With SevenNet-l3i5+D3(BJ) (machine-learned potential), we obtain for In2GaAlP4 (P1) (Cm order with 54% unlike pairs) an E − E(Cm order, 46% unlike pairs) of -13.40 meV atom⁻¹.

Calculations on ordered SnS0.75Se1.25 (Cm) (Cm configuration, 50% heteroatomic pairs) with PBE+D3(BJ) yield an E − E(Cm order, 46% unlike pairs) of 0.825 meV atom⁻¹.

Calculations on ordered In0.25Ga0.25Al0.5Sb (P1) (P1 configuration, 58% heteroatomic pairs) with DFT-PBE (remark: doubtful: it includes the strain energy of another functional's geometry) yield an E − E(Cm order, 46% unlike pairs) of -1.169 meV atom⁻¹.

With PET-MAD-S 1.6 (machine-learned potential), we obtain for Al8P3As5 (Cm) (Cm order with 50% unlike pairs) an E − E(Cm order, 46% unlike pairs) of -1.409 meV atom⁻¹.